First-principles data

Mo2SSe3, 2D sheet; PW91; calculated electronic band gap 1.59 eV